Simulation summary

Formula & Space group & Functional & ΔE$_{f}$ [eV atom⁻¹] \\
\hline
SnZr$_{2}$ & #194 & r2SCAN & -0.53 \\
Pb$_{2}$HgMg$_{3}$Na$_{3}$ & #189 & r2SCAN & -0.18 \\
MgLiSb & #186 & HSE06 & -0.61 \\
WLiKO$_{4}$ & #173 & r2SCAN & -2.39 \\
Ag$_{2}$PdMg$_{2}$Ca & #164 & PBEsol & -0.35 \\
Sr$_{3}$O$_{5}$ & #8 & r2SCAN & -2.29 \\
AgYbGe & #189 & r2SCAN & -0.57 \\
PtInGa & F-43m & PBE & -0.47 \\